First-principles data

1. HfAu₃ intermetallic (#59), a < b setting: r2SCAN cell parameter a 4.8232 angstrom, b lattice parameter 6.0609 angstrom, cell parameter along the c axis 4.9156 angstrom
2. zinc blende GaN with Cr on 25% of the cation sites, stress-free, one quasi-random Ga36Cr12N48 cell: r²SCAN+rVV10 (remark: not checked against measurements) a-axis lattice constant 4.494 angstrom
3. layered hexagonal (held flat) AlN with Zn on 16.7% of the cation sites and Zr on 16.7% of the cation sites, clamped to the wurtzite phase's (0001) plane at -2% biaxial strain, one quasi-random Al32Zn8Zr8N48 cell: LDA (remark: not checked against measurements) a-axis lattice constant 3.136 angstrom, cell parameter c 4.723 angstrom
4. ZnS in the flat-layer P6_3/mmc-type hexagonal structure (planarity imposed), 4.17% of cation sites occupied by Cd, fully relaxed Zn₄₆Cd₂S₄₈ supercell, one special quasi-random structure: PBEsol (remark: not checked against measurements) a-axis lattice constant 3.960 angstrom, cell parameter c 5.698 angstrom
5. ZnO in the flat-layer P6_3/mmc-type hexagonal structure (planarity imposed), 8.33% of cation sites occupied by Cd, in-plane lattice fixed to that of wurtzite (0001) at +1% biaxial strain, one Zn₄₄Cd₄O₄₈ special quasirandom structure: r2SCAN (remark: not checked against measurements) a-axis lattice constant 3.300 angstrom, cell parameter c 4.836 angstrom
6. magnesium-doped ZnS, rocksalt phase, doping level 25% of cation sites, fully relaxed Zn₃₆Mg₁₂S₄₈ supercell, one special quasi-random structure: PBEsol (remark: not checked against measurements) a-axis lattice constant 5.124 angstrom
7. layered hexagonal AlN alloyed with Ca and Si (16.7% and 16.7% of the cation sublattice, respectively), flat layers imposed, in-plane lattice fixed to that of wurtzite (0001) at +1% biaxial strain, one Al₃₂Ca₈Si₈N₄₈ special quasirandom structure: PBEsol (remark: not checked against measurements) a-axis lattice constant 3.219 angstrom, cell parameter c 4.543 angstrom
8. layered h-AlN (constrained flat) with 12.5 cat.% Ca and charge-compensating nitrogen vacancies (4.17% of N sites), fully relaxed Al₄₂Ca₆N₄₆ supercell, one special quasi-random structure: r²SCAN+rVV10 (remark: not checked against measurements) a-axis lattice constant 3.354 angstrom, cell parameter c 4.273 angstrom